Computed values

With DFT (r2SCAN), we obtain for a Si vacancy near the interface of SiO2 on 4H-SiC(11-20) (2.3 Å into the 4H-SiC from interface 1, at a site bonded to 4 C) (remark: one site in one model; one charge is only metastable; the same calculation in HSE06 missed its lab check) a thermodynamic charge-state transition energy (-2/-3) measured from the valence band top of 4H-SiC of 2.70 eV.
Calculations on hydrogen at an interstitial site next to a germanium substitutional on silicon in α-quartz SiO₂ (ground-state structure at each charge state q) with hybrid DFT (HSE06) (remark: not checked against measurements) yield an ε(+1/-1) − E_VBM at ΔV/V = -1.5% (hydrostatic) of 4.675 eV, an ε(+1/-1) − E_VBM at ΔV/V = +1.5% (hydrostatic) of 4.560 eV, a defect level E(+1/-1) − Ev, (001) biaxial strain of -2% of 4.792 eV, a defect level E(+1/-1) − Ev, (001) biaxial strain of +2% of 4.443 eV, a CTL (+1/-1) from the valence band edge at -1% strain, [100] uniaxial loading, most favourable orientation of 4.643 eV and a CTL (+1/-1) from the valence band edge at +1% strain, [100] uniaxial loading, most favourable orientation of 4.563 eV.